crystal & space group & theory & result \\
\hline
Al$_5$Rh$_4$Mn & P4/mmm & r2SCAN+SOC & orbital moments (spins along c, Mn) 0.029 μB; orbital moments (spins along a, Mn) 0.008 μB \\
Ir$_{12}$CoMn$_3$ & P4/mmm & r2SCAN+SOC & magnetic anisotropy constant -4.16 MJ/m³; magnetic anisotropy energy -1.4 meV per magnetic atom \\
Rh3PdPt12 & P4/mmm & r2SCAN+SOC & magnetic anisotropy constant -1.59 MJ/m³; magnetic anisotropy energy -0.80 meV per magnetic atom \\
MgPSe$_3$(0001)/trigonal GeO$_2$(10-10) heterostructure & - & r2SCAN+rVV10 with HSE06 band edges & valence offset (film less substrate) 3.03 eV; conduction offset (film less substrate) 0.60 eV \\